monoclinic ZrO2 (P21/c), Zr vacancy defect adjacent to a substitutional Cl impurity at the O site, defect charge -1, O site with CN = 3, C1 point symmetry / PBEsol at r2SCAN's lattice / Cl–O bond length at the defect 1.668 Å